At the HSE06 level, a nearest-neighbor Mg_Zn–v_Zn pair in IGZO (#10) (Ga and Zn ordered in rows, charge -1, spin 1/2, about C1 symmetry, nucleus: O with 3 In at 2.09 to 2.10 Å, 3.08 Å from the atom with the most spin) (remark: this charge is never the stable one) shows a principal component of A(¹⁷O) with the smallest absolute value of -2.54 MHz, an intermediate-magnitude principal value of the ¹⁷O hyperfine tensor of -2.76 MHz, a largest-magnitude principal value of the ¹⁷O hyperfine tensor of -19.9 MHz and a core contribution to the ¹⁷O Fermi contact term of 4.68 MHz.
According to optB88-vdW//r²SCAN+rVV10, the reaction [S]* + Si2Cl6 → Cl* + [S]Si(SiCl3)Cl2* at a full inhibitor layer of butanethiol (bound by BuSH → C4H9* + S* + ½ H2; 2.7 per nm²) on clean W(110) surface (1.48 nm² periodic slab model) (remark: not checked against measurements; the separated products may be too high) has a ΔEr for non-interacting reactants going to non-interacting products of 3.40 eV.
At the r²SCAN+rVV10 level, aluminum-doped ZrO2 in the polar Pca2_1 phase, Al on 6.25% of cation sites with compensating V_O on 1.56% of O sites ((001) layer under equibiaxial strain of +1%, one Zr30Al2O63 special quasi-random cell, domain-wall-free switching through Pbcm with oxygen displaced across the cation layers) (remark: not checked against measurements) shows a ferroelectric switching barrier of 143.0 meV per formula unit, a total energy change on polarization reversal with the dopant configuration frozen of 14.7 meV per formula unit and a switched charge density along c divided by two (Ps) of 74.9 μC cm⁻².
At the RPBE + dilute-defect thermodynamics level, the point defect Ti_Si in titanium disilicide (#70) (a shortest, b intermediate, c longest) (remark: not checked against measurements) shows a low-temperature effective formation energy at exact stoichiometry of 2.26 eV.
According to RPBE//r²SCAN+rVV10, the reaction Si-H* + TaCl5 → Si-TaCl4* + HCl (ligand exchange on a hydrogen-ended surface) on Si(100)-(2×1), with one H on each dimer atom (1.18 nm² cell) (remark: not checked against measurements) has an E(TS) − E(adsorbed reactants) of 1.57 eV, a saddle-point energy relative to the reactant asymptote of 1.97 eV, a reverse energy barrier from the product state before desorption of 0.21 eV and an overall ΔE‡ including the desorption step (greatest rise from any state to any that follows it) of 1.97 eV.
At the harmonic transition-state theory on rev-vdW-DF2 level, Mo(NH3)Cl* → Mo(NH3)* + Cl* on the Mo/N-terminated β-Mo2N(001) surface (remark: this method missed its lab check on barriers) shows a 200 °C forward rate constant, log10(k/s⁻¹) of 10.3, a 300 °C forward rate constant, log10(k/s⁻¹) of 10.7, a 400 °C forward rate constant, log10(k/s⁻¹) of 11.0 and a base-10 logarithm of the per-site reverse rate constant in s⁻¹ at 300 °C and unit coverages of 11.9.
At the r2SCAN level, a-Ga-Zn-O (Ga:Zn = 1:1) containing an H_i defect (charge: -1, H–Zn bonds: 1.62 Å and 1.69 Å, nearest O to H: 2.52 Å) (remark: a learned potential made the glass; this method's wavenumbers just missed their lab check) shows a frequency of the highest harmonic H mode of 1734 cm-1 and a net atomic charge of H from Bader analysis of -0.40 e.
According to ωB97M-V/SMD//B3LYP-D4, the splitting of the Si(OH)F-Si bond by H2O at a (100)-type edge atom of a water-solvated ten-atom silicon cage with dangling bonds saturated by hydrogen (3 additional explicit water molecules, pure water, direct pathway without an adduct) (remark: this method missed its lab check) has a Gibbs free energy barrier at 25 °C (largest rise from the reactants or any preceding minimum) of 73.6 kJ mol⁻¹ and a common logarithm of the transition-state theory (TST) rate per bond per second in pure water at 25 °C of -0.1.
According to scalar-relativistic r²SCAN, an isolated H⁰–Xe⁰ atom pair (screened-to-unscreened ratio of the internuclear potential, for the lowest state found) (remark: not checked against measurements) has a φ(r = 0.25 Å) of 0.232, a φ(r = 0.3 Å) of 0.188, a φ(r = 0.35 Å) of 0.153, a φ(r = 0.4 Å) of 0.126, a φ(r = 0.45 Å) of 0.106 and a φ(r = 0.5 Å) of 0.0898.
According to transition-state theory on rev-vdW-DF2//r²SCAN+rVV10, the ligand transfer F* + BBr3 → Br* + BFBr2, which hands Br to a top Zn atom (originally bonded to 4 F and 1 O) on fluorinated wurtzite ZnO(10-10) with 11.9 F/nm² (in-plane supercell area: 1.34 nm2) (remark: r2SCAN+rVV10 missed its lab check on barriers; a barrierless path may exist; a higher saddle may lie on the way; much of the barrier may be the way back from a partly reacted state; the barrier may be largely the molecule's release from another site; the surface is metastable, as it has a lower form) has a lg(r/s⁻¹) per free surface site at 150 °C, starting from the gas at a pressure of 1 Torr of 3.3, a lg(r/s⁻¹) per free surface site at 250 °C, starting from the gas at a pressure of 1 Torr of 2.9, a lg(r/s⁻¹) per free surface site at 350 °C, starting from the gas at a pressure of 1 Torr of 2.6, a log10 of the rate constant (s⁻¹) from the adsorbed state at 150 °C of 8.2, a log10 of the rate constant (s⁻¹) from the adsorbed state at 250 °C of 9.3 and a log10 of the rate constant (s⁻¹) from the adsorbed state at 350 °C of 10.1.
According to PBEsol ΔSCF on HSE06 geometries, a Hf atom (bonded to 6 O at 2.05 to 2.10 Å; 2.2 Å from the defect's centre; 4.1 Å into the orthorhombic Hf0.5Zr0.5O2 from the interface) at an O vacancy (charge +2; 5.7 Å into the orthorhombic Hf0.5Zr0.5O2 from the interface) in a stack of interface model of orthorhombic Hf0.5Zr0.5O2(100) on a-SiO2 (remark: atoms' shifts narrowly missed their lab check; one small model of the interface; the alloy is an ordered stand-in; atoms move off their sites; the defect has rebonded away from its first site; the frozen core made Hf's shifts 21% too large in test molecules) has a change in the same atom's Hf 4f binding energy on introducing the defect of 0.38 eV, a ΔEB^initial(Hf 4f) vs. the same atom without the defect of 0.39 eV and a Hf 4f chemical shift due to final-state effects, relative to the same atom in the defect-free system of -0.01 eV.
At the PBE0-D3(BJ)//ωB97X-D3(BJ) level, the dissociation of In(SiCl3)Cl2 into In(SiCl3)Cl and Cl in the gas phase (remark: not checked against measurements) shows a dissociation energy at 0 K of 3.73 eV.
According to ωB97M-V/SMD//B3LYP-D4 with 12 explicit outer waters, the aqueous equilibrium [SiO(OH)3]⁻ + C2H5NO2 ⇌ [Si(C2H4NO2)(OH)4]⁻ (ligand, in any protonation state: glycinate) (remark: not checked against measurements, and ωB97M-V/SMD's mean absolute error on binding constants is 1.8 log units) has a log10 equilibrium constant (25 °C) of -7.0 and a standard molar Gibbs energy of reaction at 25 °C of 40.2 kJ mol⁻¹.
According to PBEsol, a single ruthenium atom on the (111) face of palladium (remark: the same calculation in r2SCAN+rVV10 missed its lab check on barriers) has a lowest-barrier direction's hop activation energy of 0.098 eV.
At the r2SCAN level, ZnO (P63mc) with Zr on 2.78% of the Zn sites (1.2×10²¹ cm⁻³) (periodic array of neutral dopants, at the undoped r2SCAN lattice, no spin-orbit coupling) (remark: not checked against measurements) shows an rms electron–impurity matrix element times supercell volume at momentum transfer 0.60 Å⁻¹, 1.05 eV from the band edge of 19 eV Å³.
According to r²SCAN+rVV10//rev-vdW-DF2, the reaction N2* → 2 N* on Ru(0001) (remark: not checked against measurements) has a reaction energy for separately adsorbed reactants and products of -1.90 eV.